Calculated properties

[PBEsol0] Br1 Cl2 H1 Li4 [No. 10]: calculated band gap Eg = 5.58 eV
[GGA-PBEsol] Cu2MgSiSe2Te2 [Fmm2]: calculated smallest valence-to-conduction band gap at the same k-point = 0.517 eV
[optB86b-vdW] Pb3 S1 Se2 [No. 139]: mean atomic volume = 28.2 Å³ per atom
[MS0] Cu2 Ga1 O4 Sc1 [No. 164], superlattice period 1 + 1: CBM effective mass = 0.49 m_e
[rev-vdW-DF2] Mo2 Ru1 [No. 67], lattice fixed to that of Mo₂Ag: DOS within ~0.2 eV of EF = 1.266 states/eV per atom
[HSE] Ag2S [P212121]: calculated band gap Eg = 0.15 eV; vs measured: Ag2S (P21/c): band gap 1.03 eV
[GGA-PBEsol] I5 In4 Rb1 [No. 87], biaxially strained by +2.25% in the (001) plane, cell otherwise fixed: lowest ω_opt(Γ) (< 0 if imaginary) = 23.13 cm^-1
[optB88-vdW] RuAlCl6 [R-3m], +2% uniaxial strain along [0001] (remark: not the ground state): maximum local spin moment = 0.764 μB
[rVV10] I1 Se1 Y1 [No. 59], biaxially strained by -3% in the (001) plane: calculated band gap Eg = 1.82 eV
[MACE-MPA-0 (machine-learned potential)] Ca3 Nb2 O8 [No. 166]: lowest ω_opt(Γ) (< 0 if imaginary) = -54.12 cm^-1
[r²SCAN] Ga3AlPBi3 [Pmm2]: DOS within ~0.2 eV of EF = 0.038 states/eV per atom
[GGA-PBEsol] BaAl2Te4 [Cccm]: lowest ω_opt(Γ) (< 0 if imaginary) = 26.56 cm^-1, average high-frequency dielectric constant = 7.330, κl,avg (300 K) = 1.506 W m-1 K-1, isotopically pure lattice thermal conductivity κ_pure at 300 K, averaged over x, y and z = 1.520 W m-1 K-1, static refractive index n(0) averaged over directions = 2.707
[r2SCAN50] Ag2 Se3 Si1 [No. 14]: calculated smallest valence-to-conduction band gap at the same k-point = 4.409 eV
[LDA (VWN)] In1 V2 W1 [No. 123]: calculated band gap Eg = 0.00 eV
[r²SCAN] Li2RbPSeS3 [Cm]: CBM effective mass = 0.65 m_e
[r2SCAN+rVV10] In2 Nb1 Rh4 Ta3 [No. 38]: DOS within ~0.2 eV of EF = 0.713 states/eV per atom